First-principles data

| Crystal | Space group | System | Method | Remark | Result |
|---|---|---|---|---|---|
| AlN | - | point defect Alᵢ, net spin 0 μB at charge +3 and 1 μB at charge +2, in a metastable form at charge +2 | DFT-r2SCAN | one charge is never the lowest (negative U); one vibration describes it poorly; such barriers missed their lab check, and real ones can be far lower | E_b,p (classical, CC diagram, q = +2 before capture) 1.11 eV |
| zinc-blende ZnSe | F-43m | Li on Zn's site next to N on Se's site, in its lowest form at each charge | DD-r²SCAN | the pair may not be bound; not checked against measurements | lowest principal elastic dipole moment at charge -2 and E_F = E_v (positive sign: defect expands the lattice) -11.2 eV; intermediate principal component of the defect elastic dipole in charge state -2, Fermi energy at the valence-band maximum, positive for a defect that expands the host -11.2 eV; elastic dipole tensor, max. principal value (q = -2, E_F at VBM, > 0 for expansion) -9.7 eV |
| V_Ga near the interface of pseudomorphic Al₀.₂₅Ga₀.₇₅N on GaN(0001) | - | 4.2 Å into the GaN from interface 2, the N face, (000-1), of GaN against Al0.25Ga0.75N, at a site bonded to 4 N | DFT-HSE06 | one site in one model; the defect moves or rebonds away from this site | net spin magnetic moment in charge state +2 1 Bohr magnetons; d_min(N–N) across the vacancy, q = +2 1.42 Å; largest atomic Hirshfeld spin population, on N, charge state +2 0.42 Bohr magnetons |
| O vacancy whose neighbors include 2 N in place of 2 O, near the interface of a-Al₂O₃ on a-InGaZnO₄ | - | 2.4 Å into the amorphous InGaZnO4 from interface 1 | DFT-r2SCAN | one site in one model; a metastable level in HSE06; the glass itself may hold the carrier; involves a charge at which two N have bonded as N2 or its anion; a nearby site is lower; a lower state of another sort isn't counted; the defect moves or rebonds away from this site; includes a wider rearrangement of the stack; the same calculation in HSE06 missed its lab check | (+3/+2) charge transition level above the VBM of amorphous InGaZnO₄ 1.48 eV |